DFT results

- orthorhombic ordered Ge$_{0.75}$Si$_{0.25}$O$_{2}$ in No. 65, temperature: 300: Boltzmann equation in r2SCAN lattice thermal conductivity (κ$_{xx}$ + κ$_{yy}$ + κ$_{zz}$)/3 at 300 K (r2SCAN, BTE) 39.39 W/(m K), smallest principal value of the lattice thermal conductivity tensor at 300 K calculated with the r²SCAN functional 33.6 W/(m K), ratio of κ$_{L}$ in the most conductive direction to that in the least conductive at 300 K (Boltzmann transport, r²SCAN) 1.42, mean phonon Γ/ω at 300 K (r2SCAN BTE) 0.78 %, proportion of κ$_{L}$ due to wave-like phonon tunnelling at 300 K (Boltzmann equation, r2SCAN) 1.21 %